Calculated properties

[GGA-PBEsol] Hf3V2In (Cmmm) (remark: without LO-TO splitting): top zone-centre optical mode = 199 1/cm
[optB88-vdW] MnCo (Pmma): magnetic moment per atom = 0.00 Bohr magnetons per atom
[r²SCAN] ordered CdSe0.5S0.5 (P-4m2): Tr(κL)/3 at 300 K = 9.663 W/mK, κL perpendicular to c at 300 K = 9.709 W/mK, κL,c(300 K) = 9.572 W/mK, isotropic average of the lattice thermal conductivity tensor at 300 K in the absence of isotopic disorder = 9.990 W/mK
[rMS-RPBEl] Sr2Cu2ZnO2Se2 (I4/mmm): volume = 17.3 Å³/atom
[GGA-PBEsol] Sc5FeSe6 (P-31m) (remark: not the ground state): volumetric mass density = 5.422 g/cm3, mean nearest-neighbor separation = 2.657 Å, a-axis length = 6.393 Å, unit cell dimension c = 6.527 Å, mean bond length between the Se site and its 6 nearest neighbours = 2.684 Å
[vdW-DF-C09] YPd2Ge2 (I4/mmm), +1% uniaxial strain along [100]: volume = 18.1 Å³/atom
[HSE] Pb5S4Se (R3m): heat of formation = -0.45 eV atom⁻¹
[HSE] VNbWC3 (I4mm), +0.5% uniaxial strain along [100]: volume = 10.1 Å³/atom